{"compound": "α-cristobalite SiO2(101) with 4.9 single silanols per nm²", "system": "reaction O-H* + GeCl4 + NH3 → O-GeCl3* + NH3·HCl (first ligand exchange), 1.63 nm² cell", "method": "r2SCAN+rVV10", "zero-point energy correction to the activation barrier from the adsorbed state [eV]": -0.03, "ΔE_ZPE of the TS, referenced to infinitely separated reactants [eV]": 0.07, "zero-point correction to the co-adsorption energy of both molecules before reaction [eV]": 0.10}